DFT results

[r2SCAN+U] MoLuRa2O6 [Immm]: E_hull = 0.0 meV/atom, D_calc = 9.09 g/cm3, formation energy with SOC = -3.022 eV per atom